Computed values

Crystal; Space group; Case; Theory; Remark; Result
Si₀.₅Ge₀.₅(100)(2×1) with one F per dimer atom; -; "etch step (*Ge)GeF3 + H(g) → *Ge• + GeHF3(g) (H• breaking the last Ge-Ge back bond; once the site has reacted with 2 F2), cell area 1.22 nm²"; HSE06-D3(BJ)//r2SCAN+rVV10 with a ωB97M-V cluster correction; "not checked against measurements; its electronic state is in doubt; one random arrangement of the alloy"; "energy of the adsorbed product state with respect to the separated reactants -1.83 eV; product desorption energy 0.64 eV"
HfSiO4; I41/amd; P on Si's site next to Ti on Hf's site, charge 0, spin 1/2, about C2v symmetry, nucleus: Hf with 8 O at 2.11 to 2.27 Å, 3.71 Å from the atom with the most spin, mean of 2 alike; HSE06; "hardly checked against measurements for such a metal; the isotropic part lacks core polarization"; "¹⁷⁷Hf A-tensor eigenvalue of smallest magnitude 3.07 MHz; principal component of A(¹⁷⁷Hf) with the second-largest magnitude 3.22 MHz; largest-magnitude principal value of the ¹⁷⁷Hf hyperfine tensor 4.14 MHz"